PBEsol run on Sn3Ge7C6 (R3m) finished: E_form = 0.56 eV atom⁻¹
SCAN run on orthorhombic SrHgSn2 (#63) (remark: doubtful: it includes the strain energy of another functional's geometry) finished: E_form = -0.46 eV atom⁻¹